Computed values

[PBEsol on HSE06 geometries] bixbyite indium oxide, complex formed by an In vacancy and a Ga dopant on an In site, charge 0, spin 1/2, on the In site with 6 O at a mean 2.19 Å and the In site with 6 O at a mean 2.19 Å, about C1 symmetry, nucleus: In with 6 O at 2.13 to 2.45 Å, 2.45 Å from the atom with the most spin (remark: the isotropic part lacks core polarization): isotropic ¹¹⁵In hyperfine coupling a = -35.7 MHz, axial ¹¹⁵In hyperfine coupling b (A∥ = a + 2b) = 0.72 MHz